Simulation summary

crystal, space group, system, theory, CBM depth below vacuum [eV]
MgTiO₃ (magnesium titanate), P1̄, "(010) surface plane, 9.7 Å thick film", mTASK, 2.75
GaScY, Pnma, "(100) surface plane, 7.6 Å thick film", hybrid DFT (HSE06), 3.77
SrCa2Te3, Immm, "(001) surface, 13.6 Å film", hybrid DFT (HSE06), 2.75
Cs2PtF4Cl2, I4/mmm, "(100) surface, 7.0 Å film", MGGAC, 4.26
Zn₃MgO₄, P2₁/m, "(010) surface plane, 4.5 Å thick film", DFT (r2SCAN), 4.59
Zn₂HgS₃, Cmc2₁, "(010) surface plane, 10.2 Å thick film", r2SCAN+D4, 4.38
CoLaN₃, P1̄, "(100) surface plane, 4.0 Å thick film", DFT-PBEsol, 2.80
Sr₃Al₂O₆ (tristrontium aluminate), I4/mmm, "(101) surface plane, 11.0 Å thick film", hybrid DFT (HSE06), 1.69